First-principles data

rubidium molybdenum iodide Rb3MoI6 (Fm-3m), at 15 GPa; RPBE; largest single-site spin moment (m$_{max}$) 2.085 μB